Computed values

According to r2SCAN with HSE06 band edges, O incorporated on the S sublattice in monoclinic RuPS [P2$_1$/c] (remark: further charges may be stable) has a trap level E$_t$ − E$_v$ (1-/0) of 0.92 eV, a trap depth E$_c$ − E$_t$ (1-/0) of 0.32 eV, a trap level E$_t$ − E$_v$ (2-/1-) of 1.23 eV and a trap depth E$_c$ − E$_t$ (2-/1-) of 0.00 eV.
According to r2SCAN with HSE06 band edges, Ge incorporated on the Ga sublattice in orthorhombic RuGa$_2$ [Fddd] has a trap level E$_t$ − E$_v$ (0/1+) of 0.58 eV and a trap depth E$_c$ − E$_t$ (0/1+) of 0.01 eV.
According to r2SCAN with HSE06 band edges, H at an interstitial site in monoclinic CuCdGaS$_3$ [Cm] has a trap level E$_t$ − E$_v$ (1-/1+) of 1.05 eV and a trap depth E$_c$ − E$_t$ (1-/1+) of 0.36 eV.
At the DD-RSH-CAM level, a vacant N site in orthorhombic Zn$_2$TaN$_3$ [Cmc2$_1$] (Wyckoff position 8b at (0.16, 0.17, 0.38)) shows a trap level E$_t$ − E$_v$ (1-/0) of 3.39 eV, a trap depth E$_c$ − E$_t$ (1-/0) of 0.66 eV, a trap level E$_t$ − E$_v$ (2-/1-) of 3.73 eV and a trap depth E$_c$ − E$_t$ (2-/1-) of 0.32 eV.